Simulation summary

Q: What does TASK give for Ga2InBAs4 (Pmm2) (remark: doubtful)?
A: The mean electron mass is 0.10 m_e.

Task: estimate the r2SCAN+rVV10 result for InAl3P3Sb (P3m1).
Answer: mean electron mass 0.34 m_e

Task: estimate the mBEEF result for BiAl4AsSb2 (R3m).
Answer: mean electron mass 0.11 m_e

Task: estimate the r2SCAN+D3(BJ) result for NaK2H2F (Cm).
Answer: mean electron mass 0.62 m_e

Q: What does LDA give for InTlRbCsTe2 (Pm)?
A: The mean electron mass is 0.92 m_e.

Q: What does LDA give for Sr4SeTe3 (Cmmm) (remark: doubtful)?
A: The mean electron mass is 0.32 m_e.

Q: What does r²SCAN give for BeCd2STe2 (Cm)?
A: The mean electron mass is 0.15 m_e.

Q: What does r2SCAN+SOC give for SrGeF6 (Fm-3m)?
A: The mean electron mass is 0.64 m_e.

Q: What does TASK give for Mo3SSe4Te (Cm) (remark: doubtful)?
A: The mean electron mass is 0.82 m_e.

Task: estimate the r²SCAN result for AlGaZnS2O2 (C2).
Answer: mean electron mass 0.31 m_e

Q: What does MS2 give for CdCu2SiS2Se2 (Fmm2)?
A: The mean electron mass is 0.16 m_e.

Task: estimate the GGA-PBEsol result for CdHgC4N4SeS3 (P1).
Answer: mean electron mass 1.58 m_e